We ran r2SCAN+rVV10 on rhombohedral InO₆Sc₃ [#146] and found that its formation energy from the elements is -3.37 eV atom⁻¹. When trigonal BiF₆HgNa [#143] is calculated with r2SCAN, the formation energy from the elements is -2.39 eV atom⁻¹. When orthorhombic B₂CTb [#55] is calculated with PBE, the formation energy from the elements is -0.52 eV atom⁻¹. We ran r2SCAN on orthorhombic N₅Ta₄Ti₆ [#38] and found that its formation energy from the elements is -1.26 eV atom⁻¹.